DFT results

| Formula | Space group | Case | Method | Calculated direct gap E_g^dir [eV] |
|---|---|---|---|---|
| IrPtCl7F | C2 | no spin | r2SCAN+rVV10 | 1.52 |
| orthorhombic perovskite PbCsCl3 | - | - | DFT-HSE06 | 3.13 |